{"compound": "a free-standing (-111) film of 6 cation layers cut from monoclinic (P21/c) Hf0.5Zr0.5O2", "system": "Hf and Zr in alternate planes, with 2 H2O taken up on each face, doped with 1 Ti for Hf per 44 Å² cell, dopants in the second cation layer at the face with the higher vacuum level before doping", "method": "PBEsol on r²SCAN+rVV10 geometries", "remark": "the same calculation in r2SCAN+rVV10 missed its lab check", "titanium segregation energy E_seg (zero at mid-film, negative = more stable) [eV per Ti]": -0.004}